[PBE+D3(BJ)] LuLaTe6 in Amm2, two-dimensional (2D) nanosheet, 2-layer-thick film (remark: doubtful): energy of cleavage = 0.65 J m-2